Computed values

elementary step Mo(C<sub>6</sub>H<sub>6</sub>)<sub>2</sub>* → Mo(C<sub>6</sub>H<sub>6</sub>)* + C<sub>6</sub>H<sub>6</sub>* on the Si-terminated tetragonal MoSi<sub>2</sub>(112) slab bearing 15.7 additional Si adatoms per nm², surface cell area 1.65 nm²; RPBE//rev-vdW-DF2 (remark: the search may have missed a lower arrangement of the layer; the layer is metastable; the path may rise further; only an estimate, as no saddle converged); barrier height from the adsorbed reactant to the transition state 0.76 eV; apparent activation energy relative to the gas-phase reactant 0.69 eV
the reaction Hf(NH3)Cp2Cl* → Hf(NH3)Cp2* + Cl* on Hf/N-terminated HfN(100); optB88-vdW//rev-vdW-DF2 (remark: the same calculation in rev-vdW-DF2 missed its lab check); barrier height from the adsorbed reactant to the transition state 0.36 eV
surface reaction CHCHCH* → C<sub>2</sub>H<sub>2</sub>* + CH* on C54 TiSi<sub>2</sub>(131) (Si/Ti termination, a < b < c setting); r²SCAN+rVV10//rev-vdW-DF2 (remark: the same calculation in rev-vdW-DF2 missed its lab check; a much lower path may exist); barrier height from the adsorbed reactant to the transition state 1.32 eV
the reaction AlFI* → AlI* + F* on Al-terminated NiAl(100); optB88-vdW//rev-vdW-DF2 (remark: the same calculation in rev-vdW-DF2 missed its lab check); barrier height from the adsorbed reactant to the transition state 0.27 eV
reaction HfCp2* → Hf(cyclo[CCHCHCHCH])(Cp)* + H* on Si-terminated HfSi(210) (axes b < c < a); r²SCAN+rVV10//rev-vdW-DF2 (remark: the same calculation in rev-vdW-DF2 missed its lab check); barrier height from the adsorbed reactant to the transition state 0.45 eV
reaction Ru(Me-amd)(CO)2* → Ru(CO)2* + Me-amd* on Al/Ru-terminated RuAl(110), Me-amd: N,N'-dimethylacetamidinate; optB88-vdW//rev-vdW-DF2 (remark: the same calculation in rev-vdW-DF2 missed its lab check; only an estimate, as no saddle converged); barrier height from the adsorbed reactant to the transition state 0.71 eV
reaction SiH3N(CH3)2* → N(CH3)2* + SiH3* on Si-terminated CoSi2(111) precovered with 3.4 acac per nm², 1.49 nm² cell, acac: acetylacetonate; rev-vdW-DF2 (remark: this method missed its lab check on clean surfaces' barriers; the surface itself rearranges; the layer rearranges into a lower form than its reference; an adsorbed state may be short-lived; it may split as it lands; the layer has a lower arrangement that the search missed; counts from the reactant's rearranged layer; the top may be too high, as its layer is in a higher form than the reactant's); barrier height from the adsorbed reactant to the transition state 1.61 eV
dissociation of adsorbed CH<sub>3</sub>CH<sub>2</sub>I to adsorbed CH<sub>2</sub>CH<sub>2</sub>I and H on Mo(110) with 2.3 preadsorbed acetylacetonate ligands per nm², 1.75 nm² cell, acac: acetylacetonate; optB88-vdW//rev-vdW-DF2 (remark: the same calculation in rev-vdW-DF2 missed its lab check on clean surfaces' barriers; the layer has a lower arrangement that the search missed; the path may rise further; only an estimate, as no saddle converged; a reactant or product has no intact minimum; further bonds break past the saddle); barrier height from the adsorbed reactant to the transition state 0.53 eV
reaction Cu(dmap)* → Cu(CH3N(CH2)CH2CH(CH3)O)* + H* on Al/Cu-terminated θ-CuAl2(101), dmap: 1-dimethylamino-2-propoxide; r²SCAN+rVV10//rev-vdW-DF2 (remark: the same calculation in rev-vdW-DF2 missed its lab check); barrier height from the adsorbed reactant to the transition state 1.93 eV
CH<sub>3</sub>CH(CH<sub>3</sub>)OH* → CH<sub>3</sub>CH(CH<sub>3</sub>)O* + H* on Ir(111) precovered with 1.9 hfac nm⁻², 1.61 nm² cell, hfac: hexafluoroacetylacetonate; optB88-vdW//rev-vdW-DF2 (remark: the same calculation in rev-vdW-DF2 missed its lab check on clean surfaces' barriers); barrier height from the adsorbed reactant to the transition state 0.89 eV
the reaction H2* → 2 H* on Al/Ir-terminated IrAl(110) precovered with 3.9 Al per nm², 1.02 nm² cell; optB88-vdW//rev-vdW-DF2 (remark: the same calculation in rev-vdW-DF2 missed its lab check on clean surfaces' barriers); barrier height from the adsorbed reactant to the transition state 1.20 eV; reverse activation barrier from the separately adsorbed products 2.40 eV; apparent activation energy relative to the gas-phase reactant 1.12 eV
CH<sub>3</sub>CHCH<sub>2</sub>N(CH<sub>3</sub>)CH<sub>3</sub>* → CH<sub>3</sub>N(CH<sub>3</sub>)CH<sub>2</sub>CHCH<sub>2</sub>* + H* on the Al-terminated Ni<sub>2</sub>Al<sub>3</sub>(10-11) surface; rev-vdW-DF2 (remark: this method missed its lab check; the barrier may be too low, as DFT didn't follow the whole path); barrier height from the adsorbed reactant to the transition state 1.52 eV
reaction Ru(dmpd)* → Ru* + dmpd* on Ru(10-15) precovered with 13.3 O per nm², 1.35 nm² cell, dmpd: 2,4-dimethylpentadienyl; rev-vdW-DF2 (remark: this method missed its lab check on clean surfaces' barriers; the surface itself rearranges; the layer rearranges into a higher form than its reference, and a lower one may exist; the search may have missed a lower arrangement of the layer; only an estimate, as no saddle converged); barrier height from the adsorbed reactant to the transition state 3.22 eV
Al(CH<sub>3</sub>)<sub>2</sub>Cl* → Al(CH<sub>3</sub>)Cl* + CH<sub>3</sub>* on I-precovered, Al-terminated Al<sub>3</sub>Ti(110) (6.4 I/nm²), surface cell area 1.4 nm²; optB88-vdW//rev-vdW-DF2 (remark: the same calculation in rev-vdW-DF2 missed its lab check on clean surfaces' barriers; the surface itself rearranges; the layer rearranges into a lower form than its reference; an adsorbed state may be short-lived; the layer has a lower arrangement that the search missed; the barrier may be too high, as the path starts above the reactants' lowest state; counts from the reactant's rearranged layer; the top may be too high, as its layer is in a higher form than the reactant's; DFT didn't follow the whole path); barrier height from the adsorbed reactant to the transition state 2.01 eV
the reaction Rh(acac)(cod)* → Rh(acac)* + cod* on Rh(211) precovered with 4.5 Si per nm², 1.78 nm² cell, acac: acetylacetonate, cod: 1,5-cyclooctadiene; rev-vdW-DF2 (remark: this method missed its lab check on clean surfaces' barriers; DFT didn't follow the whole path); barrier height from the adsorbed reactant to the transition state 1.01 eV; apparent activation energy relative to the gas-phase reactant -2.18 eV
NiSi(010) surface step SiClI(ad) → SiI(ad) + Cl(ad) (Ni/Si-terminated, cell edges b < a < c); optB88-vdW//rev-vdW-DF2 (remark: the same calculation in rev-vdW-DF2 missed its lab check); barrier height from the adsorbed reactant to the transition state 0.62 eV
Al(CH<sub>3</sub>)<sub>3</sub>Cl* → Al(CH<sub>3</sub>)<sub>3</sub>* + Cl* step on Al-terminated D0₂₃-ZrAl<sub>3</sub>(110); r²SCAN+rVV10//rev-vdW-DF2 (remark: the same calculation in rev-vdW-DF2 missed its lab check); barrier height from the adsorbed reactant to the transition state 0.67 eV
reaction SiCl<sub>4</sub>* → SiCl<sub>3</sub>* + Cl* on Si-terminated TaSi<sub>2</sub>(10-12) precovered with 6.5 CH<sub>3</sub> per nm², surface cell area 1.53 nm²; rev-vdW-DF2 (remark: this method missed its lab check on clean surfaces' barriers; the surface itself rearranges; the barrier may be too low, as DFT didn't follow the whole path); barrier height from the adsorbed reactant to the transition state 0.74 eV; apparent activation energy relative to the gas-phase reactant 0.38 eV
the reaction Si3H8* → SiH3SiH2* + SiH3* on Ni-terminated δ-Ni2Si(100) (axes b < a < c) precovered with 5.7 CO per nm², 1.05 nm² cell; r²SCAN+rVV10//rev-vdW-DF2 (remark: the same calculation in rev-vdW-DF2 missed its lab check on clean surfaces' barriers; the layer rearranges into a higher form than its reference, and a lower one may exist; it may split as it lands; the barrier may be too high, as the path starts above the reactants' lowest state); barrier height from the adsorbed reactant to the transition state 0.91 eV
the reaction Rh(CH2CHCH2)(CO)2* → Rh(CH2CHCH)(CO)2* + H* on Si-terminated MnP-type RhSi(011) (axes b < a < c) precovered with 12.6 Si per nm², 1.58 nm² cell; optB88-vdW//rev-vdW-DF2 (remark: the same calculation in rev-vdW-DF2 missed its lab check on clean surfaces' barriers; an adsorbed state may be short-lived; the surface itself rearranges; the search may have missed a lower arrangement of the layer); barrier height from the adsorbed reactant to the transition state 1.20 eV
reaction Co(Me-amd)2* → Co(CH3NC(CH3)NCH2)(Me-amd)* + H* on Co/Si-terminated CoSi(100) precovered with 20.5 Co per nm², 1.56 nm² cell, Me-amd: N,N'-dimethylacetamidinate; r²SCAN+rVV10//rev-vdW-DF2 (remark: the same calculation in rev-vdW-DF2 missed its lab check on clean surfaces' barriers; the energy of spin polarization is rev-vdW-DF2's; the slab's lower magnetic state isn't used; may be off by tenths of an eV, from the treatment of spin; may be bound too weakly, as this method favours another spin); barrier height from the adsorbed reactant to the transition state 0.69 eV
the reaction PtO(cod)* → PtO* + cod* on Pt(111), cod: 1,5-cyclooctadiene; r²SCAN+rVV10//rev-vdW-DF2 (remark: the same calculation in rev-vdW-DF2 missed its lab check; a much lower path may exist; DFT didn't follow the whole path); barrier height from the adsorbed reactant to the transition state 1.78 eV
the reaction Pt(CH3)3(Cp)* → Pt(CH3)3* + (Cp)* on Si-terminated PtSi(011) (axes b < a < c) precovered with 15.8 Si per nm², 1.58 nm² cell; RPBE//rev-vdW-DF2 (remark: the search may have missed a lower arrangement of the layer; DFT didn't follow the whole path; the reactant is unbound in this method, so this means little); barrier height from the adsorbed reactant to the transition state 0.75 eV
AlH(CH<sub>3</sub>)Cl* → AlH(CH<sub>3</sub>)* + Cl* on Al/Cu-terminated η2-CuAl(001) (axes b < c < a); optB88-vdW//rev-vdW-DF2 (remark: the same calculation in rev-vdW-DF2 missed its lab check); barrier height from the adsorbed reactant to the transition state 0.40 eV; apparent activation energy relative to the gas-phase reactant -1.70 eV